1. monoclinic BaSrCdTeO₆ in Cm: DFT-PBEsol energy of formation -2.01 eV/atom
2. cubic barium aluminum tantalate (Ba₂AlTaO₆) in Fm-3m, [001] axis strained uniaxially by +1%: DFT-PBEsol calculated smallest direct gap 3.556 eV
3. BaSrI2Cl2 in R3m: DFT-r2SCAN density 3.929 g/cm³, mean distance to the nearest neighbour 3.164 Å, lattice constant a 5.618 Å, lattice constant c 25.50 Å, mean distance from Cl to its 4 nearest neighbours 3.356 Å, mean distance from I to its 4 nearest neighbours 3.365 Å
4. tetragonal SrMg₆Al₂ in P4/mmm: DFT-PBEsol lowest optical phonon at the zone centre (negative if imaginary) 100.5 cm⁻¹, resistivity from phonons at 300 K (in the basal plane) 10.22 μΩ cm, resistivity from phonons at 300 K (along c) 11.37 μΩ cm, electron-phonon coupling constant λ 0.270, electrons' mean free path at 300 K 15.19 nm
5. BaBeGeO4 in Cm: DFT-PBEsol hole mass (harmonic mean over directions) 2.153 m_e
6. orthorhombic ordered Hg₀.₇₅Zn₀.₂₅S₀.₂₅Te₀.₇₅ in Amm2: Stillinger-Weber (force field) shear modulus (Hill average) 14.90 GPa, Young's modulus (Hill average) 40.57 GPa, highest zone-centre vibration of the computed cell 383.7 cm⁻¹, Poisson's ratio (Hill average) 0.361, longitudinal speed of sound in a polycrystal 3.012 km/s, transverse speed of sound in a polycrystal 1.403 km/s
7. monoclinic potassium fluoroselenite (KSeO₂F) in P2₁/m, [100] axis strained uniaxially by -0.8%: evGW0@r2SCAN calculated smallest direct gap 7.567 eV
8. monoclinic ordered AuAlS₁.₅Se₀.₅ in C2: M06-SX calculated smallest direct gap 3.365 eV
9. monoclinic Ga₆P₃SbAs₂ in Cm: PBEsol+D3(BJ) (remark: doubtful: it includes the strain energy of another functional's geometry) energy of formation -0.23 eV/atom
10. orthorhombic Nb₂W₂CN₃ in Pmm2, lattice fixed to that of V₂W₂CN₃: DFT-r2SCAN electron-phonon coupling constant λ 0.505, electrons' mean free path at 300 K 6.326 nm
11. orthorhombic Al₄TiGeO₁₀ in Amm2: DFT-PBEsol static permittivity 12.9
12. trigonal Li₂BaSe₂ in P-3m1: DFT-PBEsol volume 24.8 Å³/atom
13. Mg2Zn3STe4 in R3m, +1% biaxial strain in the (11-20) plane: DFT-PBEsol lowest optical phonon at the zone centre (negative if imaginary) 28.85 cm⁻¹
14. monoclinic PtS₂Cl₂ in C2/m: PET-MAD-S 1.6+D3(BJ) (machine-learned potential) lowest optical phonon at the zone centre (negative if imaginary) 96.56 cm⁻¹
15. CuAl2-type Ta₂Ni, (001)-plane biaxial strain: -3%: PET-MAD-S 1.6 (machine-learned potential) energy relative to the unstrained cell 35.38 meV/atom, mean in-plane stress, positive in tension -12.46 GPa
16. trigonal calcium arsenide (Ca₃As₂) in P-3m1: DFT (LDA) calculated smallest direct gap 1.132 eV